| Compound | Symmetry | System | Method | Remark | Result | experimental value |
|---|---|---|---|---|---|---|
| orthorhombic vanadium pentoxide | Pnma, no. 62 | - | r2SCAN+U+rVV10 | - | formation energy -2.21 eV/atom | V2O5 (Pmmn): formation enthalpy -370.6 kcal/mol, or -2.296 eV/atom (298.15 K) |
| monoclinic Ti10O19 (20-9) surface | C2/m, no. 12 | - | PBEsol | - | surface energy 0.78 J/m2 | - |
| tetragonal HgBeTe2 (110) surface | P-42c, no. 112 | - | r2SCAN+rVV10 | - | surface energy 0.36 J/m2 | - |
| triclinic NiFeHfTi2Mo18S41 | P1, no. 1 | - | r²SCAN | the magnetic order is undecided | largest atomic moment 3.25 μB; magnetisation 0.00 T; size of the spin polarisation at Fermi level 0.00 %; lead of parallel spins over the best other order -3 meV per magnetic atom | - |
| rhombohedral Ti3Os5Ge2 | R-3m, no. 166 | - | r²SCAN | - | density 14.51 g/cm³; energy above competing phases 1 meV/atom; cohesive energy 6.76 eV/atom | - |
| tetragonal TiTaReAu (001) surface | P4/nmm, no. 129 | sites: 2 | the study of adsorption in the RPA (on RPBE's orbitals and structures) | - | energy of CO on one atom less that at its best other site, in the RPA -0.17 eV | - |
| trigonal Ir2Zn | P-3m1, no. 164 | - | r2SCAN+rVV10 | - | density 17.99 g/cm³; energy above competing phases 70 meV/atom; cohesive energy 5.71 eV/atom; states at Fermi level 0.66 per eV per atom | - |
| trigonal BiAuS2 (0001) surface | P3121, no. 152 | - | the study of adsorption in HSE06 (starting from r2SCAN+rVV10's structures) | - | adsorption energy of O by HSE06 1.83 eV; adsorption energy of S by HSE06 0.63 eV; adsorption energy of O less that of S by HSE06 1.20 eV | - |
| rhombohedral Li4HgSn3F18 | R-3, no. 148 | - | r2SCAN+rVV10 | - | calculated band gap 3.85 eV | - |
| VS2 | P-3m1 | (0001) surface | rev-vdW-DF2 | - | work function 5.74 eV | - |
| tetragonal GaAlSiS4 | I-4, no. 82 | - | r²SCAN | - | formation energy -0.74 eV/atom | - |
| tetragonal Cu3Al | I4/mmm, no. 139 | spin polarization neglected | r²SCAN | - | density 7.52 g/cm³; cohesive energy 4.02 eV/atom; states at Fermi level 0.306 per eV per atom | - |
| orthorhombic BiAuO3 | Pbcm, no. 57 | - | the study of doping limits (r2SCAN, against HSE06's band edges) | - | p-type doping limit above the valence-band top -1.08 eV; n-type doping limit below the conduction-band bottom 0.86 eV | - |
| rhombohedral Mn4Sc3HfTi8O24 | R3, no. 146 | point defect V_O×, O-rich | r²SCAN | - | formation energy 6.04 eV | - |
| rhombohedral potassium niobate | R3m, no. 160 | - | r2SCAN+rVV10 | - | density 4.65 g/cm³; energy above competing phases -90 meV/atom; cohesive energy 6.08 eV/atom | KNbO3 (perovskite type): density 4.62 g/cm³ (X-ray cell volume) |
| monoclinic CsMnSe2 | C2/c, no. 15 | - | r2SCAN+rVV10 | - | magnetic moment 0.00 μB/atom | - |
| orthorhombic dicalcium ferrite | Cmc21, no. 36 | - | r2SCAN+U | - | formation energy -2.38 eV/atom | Ca2Fe2O5 (Pnma): formation enthalpy -2130.1 kJ/mol, or -2.453 eV/atom (298 K) |
| tetragonal NiAuZn | P4mm, no. 99 | - | r2SCAN+rVV10 | - | formation energy -0.14 eV/atom | - |
| orthorhombic Ca3Sn2O7 | Amm2, no. 38 | - | r²SCAN | - | shear modulus 55 GPa; Young's modulus 147 GPa | - |
| orthorhombic La2Pd3Ga2 | Cmcm, no. 63 | - | r²SCAN | - | formation energy -0.87 eV/atom | - |
| cubic Na3Al3Sb4 | I-43d, no. 220 | - | r2SCAN+rVV10 | - | formation energy -0.25 eV/atom | - |
| orthorhombic LiMg2AlO4 | Pmc21, no. 26 | - | r²SCAN | - | density 3.51 g/cm³; energy above competing phases 79 meV/atom; cohesive energy 5.39 eV/atom | - |
| rhombohedral LiTaN2 | R-3m, no. 166 | - | r²SCAN | - | density 8.61 g/cm³; cohesive energy 6.01 eV/atom | - |
| triclinic Zn4Be3H4Te5 | P1, no. 1 | - | r2SCAN+rVV10 | - | bulk modulus 43 GPa | - |